DFT results

r2SCAN gives Ba2CdRuO6 (space group C2/m) a mean atomic volume of 14.3 Å3/atom.

HSE06 predicts that MnSb4O12 (space group P1) has a largest local moment of 2.55 μ_B, a volume magnetization μ_0M of 0.00 T and a FM stabilisation energy against the most favourable competing order of -2 meV per magnetic atom.

HSE06 predicts that LiMnH3 (space group Pmmn) has a computed electronic band gap of 0.00 eV.

a learned potential, quasi-harmonic to first order, on a structure that the potential relaxed and DFT didn't gives Hf4CN3 (space group R-3m) a thermal expansion coefficient along the c axis at 300 K from a machine-learned potential of 6.0 ×10⁻⁶ K⁻¹.

r2SCAN predicts that KYBeF6 (space group P21/m) has a mean atomic volume of 13.1 Å3/atom.

r²SCAN+rVV10 gives YAlSe3 (space group Pm) a modulus of rigidity (G) of 19 GPa and a modulus of elasticity of 47 GPa.

r²SCAN+rVV10 gives Ag2CdSnSe3S (space group Cm) a computed electronic band gap of 0.24 eV.

r2SCAN gives a (111)-oriented surface of scandium pyrogermanate (Sc2Ge2O7) (space group Fd-3m) (remark: may be polar) a surface formation energy of 1.71 J m⁻².